## Y$_2$BNBr$_2$, C replacing N in a sheet, 1 out of 4
PW91 results
remark: doubtful: it includes the strain energy of another functional's geometry
substitutional energy: 1.59 eV